First-principles data

compound & symmetry & case & functional & result \\
\hline
monoclinic Ca$_{2}$MoO$_{5}$ & C2 & under an applied pressure of 9 GPa & HSEsol & calculated E$_{g}$ 4.40 eV \\
orthorhombic FI$_{3}$ & Cmc2$_{1}$ & - & sX-LDA & volume per atom 34.2 Å³/atom \\
trigonal PbSiSn & P3m1 & - & optB88-vdW & volume per atom 32.9 Å³/atom \\
phi-AgIn$_{2}$ & - & -1% biaxial strain parallel to (001) & HSE06 & frequency of the lowest Γ-point optical mode (negative values denote imaginary frequencies) 51.71 cm⁻¹ \\